In experiments on GeTe (amorphous), the optical gap is 0.7 eV (298 K, Tauc extrapolation, optical absorption). When cubic GeTe (Fm-3m) is calculated with QSGW, the calculated electronic band gap is 0.34 eV.

When ordered MgSe0.75S0.25 (R3m, #160) is calculated with HSE06, the calculated electronic band gap is 3.63 eV.

We ran HSE06 on Y2FeCrO6 (P21/c, #14) and found that its calculated electronic band gap is 3.05 eV.

We ran r²SCAN+rVV10 on minrecordite (CaZn(CO3)2) and found that its calculated electronic band gap is 4.80 eV.

When Mg5CdS6 (P31m) is calculated with HSE06, the calculated electronic band gap is 4.12 eV.

We ran r²SCAN+U on FeSn(BO3)2 (R-3, #148) and found that its calculated electronic band gap is 2.47 eV.

When SrSiTeO6 (P312, #149) is calculated with HSE06, the calculated electronic band gap is 5.53 eV.

Experimentally, SiTe (amorphous) has an optical gap of 1.24 eV (mobility edge to mobility edge transition, pump-probe reflectivity). We ran HSE06 on SiTe (P-3m1, #164) and found that its calculated electronic band gap is 0.00 eV.

We ran HSE06 on SrInReO6 (P-31c, #163) and found that its calculated electronic band gap is 2.98 eV.

When Ag16PbMg7Ge8O32 (I-4, #82) is calculated with HSE06, the calculated electronic band gap is 1.57 eV.

When Al4Sb3N (P-43m, #215) is calculated with r2SCAN, the calculated electronic band gap is 0.00 eV.

In experiments on SrSnO3 (Pnma), the band gap is 4.0 eV (approximate value). We ran HSE06 on tetragonal SrSnO3 and found that its calculated electronic band gap is 3.48 eV.